Task: estimate the DFT (PBEsol) result for sodium lanthanum titanate (P4/mmm, no. 123).
Answer: crystallographic density Dx 5.064 g/cc, mean nearest-neighbour distance 2.079 Å, lattice constant a 3.855 Å, lattice constant c 7.801 Å and average nearest-neighbor distance at the 6-coordinate Ti site 1.943 Å

Task: estimate the PBE+D3(BJ) result for Ga2Ag2SSe3 (P3m1, no. 156).
Answer: crystallographic density Dx 5.565 g/cc, mean nearest-neighbour distance 2.538 Å, lattice constant a 4.217 Å, lattice constant c 12.09 Å and average nearest-neighbor distance at the 4-coordinate Ag site 2.486 Å

Task: estimate the DFT (PBEsol) result for SnSiO4 (P63mc).
Answer: crystallographic density Dx 2.595 g/cc, mean nearest-neighbour distance 1.670 Å, lattice constant a 5.760 Å, lattice constant c 9.390 Å and average nearest-neighbor distance at the 4-coordinate Sn site 1.902 Å

Q: What does DFT (PBEsol) give for elpasolite Rb2KGaF6 (Fm-3m)?
A: The crystallographic density Dx is 3.815 g/cc and the lattice constant a is 8.817 Å.
As measured, Rb2KGaF6 (Fm-3m) has a = 8.807 Å (cubic Fm-3m).